[DFT-r2SCAN] zinc blende BN, Pb dopant on a B site: Bader charge on Pb for defect charge state q = +1 = 1.84 e